Calculated properties

According to r2SCAN with independent particles and HSE06's gap, where absorption reaches 1 per μm, monoclinic Y4Si3H4Br4F10 in C2/m (remark: by direct transitions alone, 0.14 eV above the indirect gap) has a threshold energy hν for an absorption coefficient of 1 per micron of 3.19 eV.
At the r2SCAN with independent particles and HSE06's gap, where absorption reaches 1 per μm level, orthorhombic LaSb3Te7Se2 in C222_1 (gap: HSE06, wavelength: 589, thickness: 50) (remark: by direct transitions alone, 0.11 eV above the indirect gap) shows a threshold energy hν for an absorption coefficient of 1 per micron of 1.29 eV.